Computed values

We ran r2SCAN+rVV10 on the (110) surface plane of LaRu3C [Pm-3m, no. 221] and found that its E_vac − EF is 3.09 eV.
We ran GGA-PBEsol on the (100) surface plane of LiCuSb [F-43m, no. 216] and found that its E_vac − EF is 4.29 eV.
We ran r²SCAN on the (352) surface plane of NiPtS2 [P4_2/m, no. 84] (without spin polarization) and found that its E_vac − EF is 5.52 eV.
We ran r²SCAN on the (001) surface plane of Ca2Pd2Zn [Immm, no. 71] and found that its E_vac − EF is 2.36 eV.
We ran r²SCAN on the (211) surface plane of B2 FeCo [Pm-3m, no. 221] and found that its E_vac − EF is 4.22 eV.
When the (0001) surface plane of Th2SCl2 [R-3m, no. 166] is calculated with r2SCAN+rVV10, the E_vac − EF is 3.36 eV.
We ran r²SCAN on the (10-14) surface plane of ZrTaC2 [R-3m, no. 166] and found that its E_vac − EF is 3.44 eV.
When the (10-14) surface plane of ZrTiN2 [R-3m, no. 166] is calculated with GGA-PBEsol, the E_vac − EF is 2.59 eV.